Simulation summary

* BaAuO2 [P6_3/mmc, hexagonal], +1.12% shear, axes [0001] and [11-20]: MACE-MPA-0 (machine-learned potential) (remark: without LO-TO splitting) highest zone-center phonon frequency 650 cm-1
* CaLaPdZn2 [Imm2], -1.2% biaxial strain in the (100) plane: DFT-PBEsol (remark: without LO-TO splitting) highest zone-center phonon frequency 246 cm-1
* InGa6As5Sb2 [Imm2, orthorhombic], ε_biax = +2% in the (001) plane: DFT-PBEsol (remark: without LO-TO splitting) highest zone-center phonon frequency 250 cm-1
* CsClF2 [R-3m, rhombohedral]: r2SCAN+D4 (remark: without LO-TO splitting) highest zone-center phonon frequency 453 cm-1